According to r²SCAN, a germanium–zinc defect pair (Ge_In–Zn_In) in c-In₂O₃ (charge state 0, on the In site with 6 O neighbors at 2.18 Å and the In site with 6 O neighbors at 2.13–2.23 Å) (remark: such values missed their lab check, which had only other elements) has a ΔEB(In 3d) relative to the perfect crystal (initial state, mean of 2 atoms 2.8 Å from the defect centre) of 0.01 eV, an initial-state ΔBE(In 3d) vs. defect-free crystal (single atom at r = 3.9 Å from defect center) of -0.06 eV and an initial-state ΔBE(In 3d) vs. defect-free crystal (single atom at r = 4.5 Å from defect center) of -0.12 eV.